First-principles data

Calculations on the reaction Hf(MeCp)2Me(OMe) → Hf(MeCp)2(OMe)* + Me* (Hf(MeCp)2Me(OMe) = methoxo(methyl)bis(methylcyclopentadienyl)hafnium) on non-crystalline TiO₂ with 4.1 surface OH groups per square nanometer (cell footprint 1.46 nm², gas pressure set to 10 Pa) with transition-state theory on r2SCAN+rVV10 (remark: this method missed its lab check on sticking probabilities; a lower path may exist; one patch of a glass that a learned potential made; the saddle covers only part of the step; with estimated vibrations) yield a log10 of the prefactor of the reaction from the adsorbed state in s⁻¹ (250 °C) of 13.0 and a log10 of the rate constant of the reaction from the adsorbed state in s⁻¹ (250 °C) of 3.9.

Calculations on the reaction [C4H9S]* + Mo(NtBu)2(NMe2)2 → NMe2* + [C4H9S]Mo(NtBu)2(NMe2) (Mo(NtBu)2(NMe2)2 = bis(tert-butylimido)bis(dimethylamido)molybdenum) at a full inhibitor layer of butanethiol (bound by BuSH → C4H9S* + ½ H2; 5.6 per nm²) on bare TiN(100) (1.78 nm² cell, gas at 10 Pa) with transition-state theory on r2SCAN+rVV10 (remark: not checked against measurements; from a constrained structure, not a true saddle; the reference layer relaxed to a lower form; with estimated vibrations) yield a log10 of the prefactor of the reaction from the adsorbed state in s⁻¹ (250 °C) of 8.6 and a log10 of the rate constant of the reaction from the adsorbed state in s⁻¹ (250 °C) of -69.9.

Calculations on the reaction O-[C4H12NSi]* + CoCp2 → O-Co(C5H5)* + [C4H12NSi]C5H5 (CoCp2 = bis(cyclopentadienyl)cobalt) at a full inhibitor layer of bis(dimethylamino)dimethylsilane (bound by SiMe2(NMe2)2 + H* → SiC4H12N* + C2H7N; 2.1 per nm²) on amorphous SiO2 with 4.1 OH per nm² (1.45 nm² cell, gas at 10 Pa) with transition-state theory on r2SCAN+rVV10 (remark: not checked against measurements; from a constrained structure, not a true saddle; its electronic state is in doubt; one patch of a glass that a learned potential made; the slab has a lower form; with estimated vibrations) yield a log10 of the prefactor of the reaction from the adsorbed state in s⁻¹ (250 °C) of 11.5 and a log10 of the rate constant of the reaction from the adsorbed state in s⁻¹ (250 °C) of -27.9.

With transition-state theory on r2SCAN+rVV10, we obtain for the reaction Hf(NEtMe)4 → HfC12H32N4(H)* (in which the surface's O-H bond parts, with what it took from the surface in brackets; Hf(NEtMe)4 = tetrakis(ethylmethylamido)hafnium) at a full inhibitor layer of (dimethylamino)trimethylsilane (bound by SiMe3(NMe2) + H* → SiC3H9* + C2H7N; 2.5 per nm²), less one molecule per cell, on non-crystalline HfO₂ with 6.7 surface OH groups per square nanometer (cell footprint 1.19 nm², gas pressure set to 10 Pa) (remark: not checked against measurements; crowded by its periodic images; one patch of a glass that a learned potential made; with estimated vibrations) a log10 of the prefactor of the reaction from the adsorbed state in s⁻¹ (250 °C) of 9.4 and a log10 of the rate constant of the reaction from the adsorbed state in s⁻¹ (250 °C) of 3.0.

With transition-state theory on r2SCAN+rVV10, we obtain for the reaction N-H* + HfCl4 → N-HfCl3* + HCl at a full inhibitor layer of benzoic acid (bound by PhCOOH + NH2* → C7H5O2* + NH3; 4.3 per nm²) on a-Si₃N₄ with an areal density of 4.3 per nm² for NH₂ and 4.3 per nm² for NH (cell footprint 1.16 nm², gas pressure set to 10 Pa) (remark: not checked against measurements; from a constrained structure, not a true saddle; its edge-sharing tetrahedra may be unusually reactive; one patch of a glass that a learned potential made; the slab has a lower form; with estimated vibrations) a log10 of the prefactor of the reaction from the adsorbed state in s⁻¹ (250 °C) of 10.8 and a log10 of the rate constant of the reaction from the adsorbed state in s⁻¹ (250 °C) of -18.1.

Calculations on the reaction Mo(NtBu)2(NMe2)2 → Mo(NtBu)(NMe2)2* + NtBu* (Mo(NtBu)2(NMe2)2 = bis(tert-butylimido)bis(dimethylamido)molybdenum) at a full inhibitor layer of acetylacetone (enol) (bound by Hacac → C5H7O2* + ½ H2; 3.3 per nm²) on Mo(110) (clean surface) (cell footprint 1.54 nm², gas pressure set to 10 Pa) with transition-state theory on r2SCAN+rVV10 (remark: not checked against measurements; from a constrained structure, not a true saddle; its electronic state is in doubt; the inhibitors move aside, over an unknown barrier; with estimated vibrations) yield a log10 of the prefactor of the reaction from the adsorbed state in s⁻¹ (250 °C) of 9.5 and a log10 of the rate constant of the reaction from the adsorbed state in s⁻¹ (250 °C) of -54.2.

Calculations on the reaction [C2H5O]* + Ru(tmm)(CO)3 → [C2H5O]Ru(tmm)(CO)2* + CO (Ru(tmm)(CO)3 = tricarbonyl(trimethylenemethane)ruthenium) at a full inhibitor layer of ethanol (bound by EtOH → C2H5O* + ½ H2; 4.2 per nm²), less one molecule per cell, on Pt(111) (clean surface) (cell footprint 1.67 nm², gas pressure set to 10 Pa) with transition-state theory on r2SCAN+rVV10 (remark: not checked against measurements; with estimated vibrations) yield a log10 of the prefactor of the reaction from the adsorbed state in s⁻¹ (250 °C) of 11.8 and a log10 of the rate constant of the reaction from the adsorbed state in s⁻¹ (250 °C) of -4.1.

Calculations on the reaction Hf(NMe2)4 → Hf(NMe2)3* + NMe2* (Hf(NMe2)4 = tetrakis(dimethylamido)hafnium) at a full inhibitor layer of aniline (bound by aniline → C6H6N* + ½ H2; 4.3 per nm²), less one molecule per cell, on clean NiAl (110) facet (cell footprint 0.92 nm², gas pressure set to 10 Pa) with transition-state theory on r2SCAN+rVV10 (remark: not checked against measurements; a structure isn't fully relaxed; a surface atom is drawn up, over an unknown barrier; crowded by its periodic images; from a constrained structure, not a true saddle; with estimated vibrations) yield a log10 of the prefactor of the reaction from the adsorbed state in s⁻¹ (250 °C) of 8.5 and a log10 of the rate constant of the reaction from the adsorbed state in s⁻¹ (250 °C) of -17.6.

Calculations on the reaction [C5H13O2Si]* + Mo(CO)6 → [C5H13O2Si]Mo(CO)5* + CO at a full inhibitor layer of trimethoxy(propyl)silane (bound by Si(nPr)(OMe)3 → SiC5H13O2* + CH2O* + ½ H2; 2.0 per nm²) on W(110) (clean surface) (cell footprint 1.48 nm², gas pressure set to 10 Pa) with transition-state theory on r2SCAN+rVV10 (remark: not checked against measurements; an unconfirmed saddle; with estimated vibrations) yield a log10 of the prefactor of the reaction from the adsorbed state in s⁻¹ (250 °C) of 10.0 and a log10 of the rate constant of the reaction from the adsorbed state in s⁻¹ (250 °C) of -5.7.

Calculations on the reaction O-H* + SiMe3(NMe2) → O-SiMe3* + HNMe2 (SiMe3(NMe2) = (dimethylamino)trimethylsilane) on (3 OH + 1 H₂O) per 4 top Ga atoms on GaN(0001) (cell footprint 1.05 nm², gas pressure set to 10 Pa) with transition-state theory on r2SCAN+rVV10 (remark: this method missed its lab check on sticking probabilities; the polar slab has an unscreened field; the saddle may be that of another motion; the slab has a lower form; with estimated vibrations) yield a log10 of the prefactor of the reaction from the adsorbed state in s⁻¹ (250 °C) of 8.8 and a log10 of the rate constant of the reaction from the adsorbed state in s⁻¹ (250 °C) of -4.3.

With transition-state theory on r2SCAN+rVV10, we obtain for the reaction Hf(NEtMe)4 → C12H31HfN4* + H* (by C-H scission; Hf(NEtMe)4 = tetrakis(ethylmethylamido)hafnium) at a full inhibitor layer of butylphosphonic acid (bound by BuPO3H2 → PC4H10O3* + ½ H2; 5.7 per nm²), less one molecule per cell, on Ru(0001) (clean surface) (cell footprint 1.57 nm², gas pressure set to 10 Pa) (remark: not checked against measurements; from a constrained structure, not a true saddle; the reference layer relaxed to a lower form; with estimated vibrations) a log10 of the prefactor of the reaction from the adsorbed state in s⁻¹ (250 °C) of 9.7 and a log10 of the rate constant of the reaction from the adsorbed state in s⁻¹ (250 °C) of -20.4.

With transition-state theory on r2SCAN+rVV10, we obtain for the reaction O-H* + MoO2Cl2 → O-MoO2Cl* + HCl at a full inhibitor layer of aniline (bound by aniline + OH* → C6H6N* + H2O; 4.5 per nm²) on amorphous Al2O3 with 7.2 OH per nm² (1.11 nm² cell, gas at 10 Pa) (remark: not checked against measurements; an unconfirmed saddle; one patch of a glass that a learned potential made; the slab has a lower form; with estimated vibrations) a log10 of the prefactor of the reaction from the adsorbed state in s⁻¹ (400 °C) of 12.4 and a log10 of the rate constant of the reaction from the adsorbed state in s⁻¹ (400 °C) of -1.3.

With transition-state theory on r2SCAN+rVV10, we obtain for the reaction Si-H* + SiH3Cl → Si-SiH3* + HCl on (110) face of silicon in which every outermost atom carries one hydrogen atom (cell footprint 1.25 nm², gas pressure set to 10 Pa) (remark: this method missed its lab check on sticking probabilities; with estimated vibrations) a log10 of the prefactor of the reaction from the adsorbed state in s⁻¹ (250 °C) of 11.4 and a log10 of the rate constant of the reaction from the adsorbed state in s⁻¹ (250 °C) of -9.9.

With transition-state theory on r2SCAN+rVV10, we obtain for the reaction [C2H3O2]* + Ru(EtCp)2 → EtCp* + [C2H3O2]Ru(EtCp)* (Ru(EtCp)2 = bis(ethylcyclopentadienyl)ruthenium) at a full inhibitor layer of acetic acid (bound by AcOH + OH* → C2H3O2* + H2O; 5.7 per nm²) on OH-covered wurtzite CoO(0001) (5.7 bridging OH/nm²) as a model for the native oxide on Co (cell footprint 1.40 nm², gas pressure set to 10 Pa) (remark: not checked against measurements; from a constrained structure, not a true saddle; with estimated vibrations) a log10 of the prefactor of the reaction from the adsorbed state in s⁻¹ (250 °C) of 13.2 and a log10 of the rate constant of the reaction from the adsorbed state in s⁻¹ (250 °C) of -29.0.

With transition-state theory on r2SCAN+rVV10, we obtain for the reaction [C5H7O2]* + Hf(OiPr)4 → OiPr* + [C5H7O2]Hf(OiPr)3* (Hf(OiPr)4 = tetraisopropoxohafnium) at a full inhibitor layer of acetylacetone (enol) (bound by Hacac → C5H7O2* + ½ H2; 2.7 per nm²) on Cu(111) (clean surface) (cell footprint 1.48 nm², gas pressure set to 10 Pa) (remark: not checked against measurements; an unconfirmed saddle; with estimated vibrations) a log10 of the prefactor of the reaction from the adsorbed state in s⁻¹ (250 °C) of 13.1 and a log10 of the rate constant of the reaction from the adsorbed state in s⁻¹ (250 °C) of 5.4.

With transition-state theory on r2SCAN+rVV10, we obtain for the reaction O-H* + Ru(tmm)(CO)3 → O-Ru(CO)3(tmm·H)* (Ru(tmm)(CO)3 = tricarbonyl(trimethylenemethane)ruthenium) at a full inhibitor layer of butylphosphonic acid (bound by BuPO3H2 + OH* → PC4H10O3* + H2O; 5.6 per nm²), less one molecule per cell, on Cu2O(100) with 5.6 bridging OH per nm² (a model of copper's native oxide) (1.43 nm² cell, gas at 10 Pa) (remark: not checked against measurements; from a constrained structure, not a true saddle; the reference layer relaxed to a lower form; with estimated vibrations) a log10 of the prefactor of the reaction from the adsorbed state in s⁻¹ (250 °C) of 12.9 and a log10 of the rate constant of the reaction from the adsorbed state in s⁻¹ (250 °C) of -35.1.

With transition-state theory on r2SCAN+rVV10, we obtain for the reaction Hf(NMe2)4 → Hf(NMe2)3* + NMe2* (Hf(NMe2)4 = tetrakis(dimethylamido)hafnium) at a full inhibitor layer of (dimethylamino)trimethylsilane (bound by SiMe3(NMe2) → SiC5H14N* + ½ H2; 2.0 per nm²), less one molecule per cell, on Co(0001) (clean surface) (cell footprint 1.47 nm², gas pressure set to 10 Pa) (remark: not checked against measurements; an unconfirmed saddle; the inhibitors move aside, over an unknown barrier; with estimated vibrations) a log10 of the prefactor of the reaction from the adsorbed state in s⁻¹ (250 °C) of 9.9, a log10 of the rate constant of the reaction from the adsorbed state in s⁻¹ (250 °C) of 12.8, a log10 of the reverse rate constant in s⁻¹ (250 °C) of 8.8 and a log10 of the forward rate per site in s⁻¹, ignoring the reverse reaction (250 °C) of 4.1.

Calculations on the reaction O-H* + Ru(C6H6)(chd) → O-Ru(chd)(C6H6·H)* (Ru(C6H6)(chd) = (benzene)(1,3-cyclohexadiene)ruthenium) on amorphous MoO₃ surface bearing 4.1 OH groups per square nanometer, a model of the native oxide on Mo metal (cell footprint 1.46 nm², gas pressure set to 10 Pa) with transition-state theory on r2SCAN+rVV10 (remark: this method missed its lab check on sticking probabilities; a lower path may exist; from a constrained structure, not a true saddle; its electronic state is in doubt; one patch of a glass that a learned potential made; with estimated vibrations) yield a log10 of the prefactor of the reaction from the adsorbed state in s⁻¹ (250 °C) of 12.5 and a log10 of the rate constant of the reaction from the adsorbed state in s⁻¹ (250 °C) of -8.8.

Calculations on the reaction GeH4 → GeH3* + H* on H-capped germanium (100)-(2×1) surface, one H on each atom of the dimers (cell footprint 1.28 nm², gas pressure set to 10 Pa) with transition-state theory on r2SCAN+rVV10 (remark: this method missed its lab check on sticking probabilities; with estimated vibrations) yield a log10 of the prefactor of the reaction from the adsorbed state in s⁻¹ (250 °C) of 12.8 and a log10 of the rate constant of the reaction from the adsorbed state in s⁻¹ (250 °C) of -5.6.